Q: What does r2SCAN give for Ge-site Si (SiGe) in hafnium germanide (Hf2Ge) (I4/mcm, No. 140) (substitution level 1/8)?
A: The energy of substitution is -0.20 eV.

Task: estimate the HSE12 result for Ge-site As (AsGe) in GeSi7 (R-3m, No. 166) (biaxially strained by +0.8% in the (0001) plane ({111} in cubic notation), substituted fraction 1/4).
Answer: density of states N(E) averaged over approximately E_F ± 0.4 eV 0.340 states/eV per atom

Q: What does LDA give for vanadium telluride (V3Te2) (I4/mmm, No. 139) (remark: doubtful: it includes the strain energy of another functional's geometry)?
A: The ΔE_f is -0.19 eV atom⁻¹.

Q: What does MACE-MPA-0 (machine-learned potential) give for Ta-site Hf (HfTa) in Ta-Mn-Pt compound TaMnPt2 (P4/mmm, No. 123) (substitution level 1/8)?
A: The energy of substitution is -0.99 eV.

Task: estimate the r2SCAN+rVV10 result for Te-site I (ITe) in Ga2S2Te (I41md, No. 109) (substitution level 1/6).
Answer: energy of substitution 1.08 eV

Task: estimate the HSE06 result for a neutral Cd vacancy (next to 4 S) in Cd5S2Se3 (I-4m2) (30-atom cell).
Answer: calculated max. energy gap near E_F 1.782 eV and calculated energy gap between occupied and unoccupied states 0.000 eV

Task: estimate the vdW-DF-C09 result for a (110)-oriented surface of Ta-Mo-Co compound Ta2MoCo (P4/mmm, No. 123) (t_film = 4.5 Å).
Answer: density of states N(E) averaged over approximately E_F ± 0.2 eV 0.893 states/eV per atom

Q: What does PBEsol give for barium gold tin sulfide (BaAu2SnS4) (I222, No. 23)?
A: The lowest ω_opt(Γ) (< 0 if imaginary) is 38.34 cm^-1.

Task: estimate the HISS result for the (11-20) surface of KIrF6 (R-3m) (7.6 Å film) (remark: doubtful: it includes the strain energy of another functional's geometry).
Answer: E_surf 0.06 J m-2

Task: estimate the HSE06 result for F substituting for O (3-fold site) in Na2BiSbO4 (C2) (1 in 16).
Answer: calculated max. energy gap near E_F 1.758 eV and calculated energy gap between occupied and unoccupied states 0.000 eV

Task: estimate the HSEsol+SOC result for a (010)-oriented surface of V-Mo compound VMo4 (C2/m, No. 12) (t_film = 4.4 Å).
Answer: calculated bandgap energy 0.00 eV

Q: What does HSE03 give for the Ag-Al compound Ag4Al3 (Immm, No. 71)?
A: The calculated bandgap energy is 0.00 eV.

Q: What does r2SCAN give for Hg6Cd2SeS3Te4 (Pm, No. 6)?
A: The ΔE_f is -0.29 eV atom⁻¹.

Q: What does vdW-DF-C09 give for In-site Cd (CdIn) (site 4 of 4) in Ca-La-In compound Ca2LaIn9 (P4/mmm, No. 123) (substitution level 1/18) (remark: doubtful: it includes the strain energy of another functional's geometry)?
A: The energy of substitution is 0.13 eV.

Task: estimate the r2SCAN+D3(BJ) result for a neutral Ar interstitial in YAlSi (I41md) (30-atom cell, from the pure elements) (remark: doubtful: it includes the strain energy of another functional's geometry).
Answer: formation enthalpy 6.09 eV

Task: estimate the r2SCAN result for Ag substituting for Ti in B11 TiAu (P4/nmm) (1 in 16).
Answer: density of states N(E) averaged over approximately E_F ± 0.4 eV 0.662 states/eV per atom

Q: What does r2SCAN+SOC give for Rh3Pt (Pm-3m)?
A: The density of states N(E) averaged over approximately E_F ± 0.4 eV is 1.403 states/eV per atom.

Task: estimate the r2SCAN+rVV10 result for the Ca-Pd-Ag compound Ca2Pd3Ag (R-3m, No. 166) (remark: doubtful: it includes the strain energy of another functional's geometry).
Answer: ΔE_f -0.60 eV atom⁻¹

Q: What does HSE06 give for a (110)-oriented surface of Y-Zr-Ru compound YZr4Ru5 (P4/mmm, No. 123) (t_film = 9.2 Å)?
A: The work function is 4.08 eV.

Task: estimate the HSEsol result for a (100)-oriented surface of Ti-Pd compound TiPd3 (I4/mmm, No. 139) (t_film = 7.7 Å) (remark: doubtful: it includes the strain energy of another functional's geometry).
Answer: E_surf 2.11 J m-2

Task: estimate the PBEsol result for a (001)-oriented surface of neodymium phosphide (NdP5) (P21/m, No. 11) (t_film = 10.4 Å) (remark: doubtful: the result may owe much to the strain of another method's geometry).
Answer: density of states N(E) averaged over approximately E_F ± 0.2 eV 0.713 states/eV per atom

Q: What does DSH give for Zn-site Sc (ScZn) (site 2 of 3) in 6H-zinc sulphide (substitution level 1/18) (remark: doubtful: the k-mesh, or the interpolation on it, may be too coarse)?
A: The calculated max. energy gap near E_F is 3.340 eV and the largest single-site spin moment (m_max) is 0.410 μ_B.
Measurements on undoped ZnS (6H, P63mc) find a band gap of 3.84 eV.

Q: What does r2SCAN give for a (110)-oriented surface of Ca-Y-Au-Ag compound CaYAuAg (F-43m, No. 216) (t_film = 7.6 Å) (remark: doubtful)?
A: The density of states N(E) averaged over approximately E_F ± 0.2 eV is 0.739 states/eV per atom.

Q: What does PBEsol give for neutral In on the P site (InP) (site 5 of 6) in In2Ga2P3As (P3m1, No. 156) (cell size N_atoms = 48)?
A: The largest single-site spin moment (m_max) is 0.011 μ_B.

Task: estimate the r2SCAN result for a neutral vacancy on the Se sublattice (VSe) (site 1 of 2) in chromium bismuth selenide (Cr4BiSe8) (R-3m, No. 166) (cell size N_atoms = 26).
Answer: density of states N(E) averaged over approximately E_F ± 0.4 eV 0.258 states/eV per atom, spin polarization P close to the Fermi level 88.18 %, M_tot per cell 24.05 μ_B and largest single-site spin moment (m_max) 3.220 μ_B

Task: estimate the PBEsol result for Mn3Si (Fm-3m) (remark: doubtful).
Answer: lattice parameter along the a axis 5.567 Å, mass density 7.428 g/cm^3, nearest-neighbor distance averaged over all atoms 2.410 Å and avg. distance from Mn to its 8 NNs 2.410 Å
In the lab, it shows a = 5.72 Å (D0_3) and a density of 6.72 g/cm³.

Q: What does r2SCAN give for Co substituting for Pd (next to 6 Hg and 3 La) in LaPdHg (P31m) (1 in 9)?
A: The lattice parameter along the a axis is 7.811 Å, the c-axis length is 4.034 Å, the average nearest-neighbor distance at the 9-coordinate dopant site is 2.910 Å and the relative change in volume per atom is -0.401 %.

Task: estimate the vdW-DF-cx result for a neutral Hg vacancy (site 1 of 2) in Cd2HgSeTe2 (P3m1) (36-atom cell).
Answer: calculated energy gap between occupied and unoccupied states 0.000 eV

Task: estimate the PBEsol result for an atomically thin sheet of platinum indium fluoride (PtInF6) (C2/m, No. 12) (2-layer).
Answer: work function 6.34 eV

Task: estimate the HSE06 result for N substituting for P in Y2VPO8 (I-4m2) (1 in 4) (remark: doubtful: it includes the strain energy of another functional's geometry).
Answer: energy of substitution 10.59 eV

Q: What does MACE-MPA-0 (machine-learned potential) give for barium iridium rhodium phosphide (BaIrRhP2) (I-4m2, No. 119)?
A: The K_0 is 72 GPa.

Q: What does PBEsol+DMFT give for neutral interstitial Cu (Cu_i) in TiSn3S4Se4 (C2, No. 5) (cell size N_atoms = 24)?
A: The largest screened d-shell local moment in the paramagnetic phase is 0.215 μ_B and the instantaneous d-shell moment (maximum over sites) is 1.456 μ_B.